r2SCAN, harmonic predicts that HfTaP2 (space group P63/mmc) has a r2SCAN frequency of the lowest optical mode at Γ (negative values denote imaginary frequencies) of 63 1/cm, a frequency of the top phonon branch at Γ at the r2SCAN level, ignoring LO-TO splitting of 388 1/cm, a r2SCAN frequency of the softest cell-doubling mode (imaginary shown as negative) of 30 1/cm, a largest-magnitude imaginary frequency in the r2SCAN phonon spectrum (shown as negative, 0 if none) of 0 1/cm, a maximum phonon wavenumber at the r2SCAN level of 391 1/cm and a ⟨ω$_{ph}$⟩ (r2SCAN) of 211 1/cm.
r2SCAN, without spin-orbit coupling, averaged at 300 K, over all directions predicts that YCrS3 (space group Pnma) has a direction-averaged hole mass of 0.56 m0.
r2SCAN+rVV10 predicts that MgBe$_{5}$As$_{2}$Se$_{3}$ (space group #44) has a K$_{0}$ of 76 GPa.
r2SCAN gives Sc2TiO5 (space group Cm) a V/N of 12.8 Å^3/atom.
DD-r2SCANH with spin-orbit coupling predicts that MgHgSn$_{2}$P$_{4}$ (space group #82) has a DD-r²SCANH E$_{g}$(min. direct) − E$_{g}$(fundamental) of 0.00 eV.
PBEsol, for the best-conducting or the mean polarisation gives ScZrN$_{2}$ (space group #194) (wavelength: 633, thickness: 10) an E$_{pl}$ of the lowest plasmon mode (best-conducting or average polarization) of 1.44 eV and a photon energy at which the imaginary part of the interband dielectric function reaches 1 (highest-conductivity polarization or polarization average) of 1.64 eV.
r2SCAN gives MgTi$_{2}$O$_{5}$ (space group #9) an electronic dielectric constant of 5.04, a lowest optical phonon frequency ω$_{opt}$(Γ) of 130 1/cm, an ω$_{max}$(Γ) with LO–TO splitting of 874 1/cm, an ω$_{min}$ of the polar optical modes of 130 1/cm and a static birefringence of 1.39.
r2SCAN gives pyrochlore Bi$_{2}$Ti$_{2}$O$_{7}$ a formation energy of -2.38 eV/atom.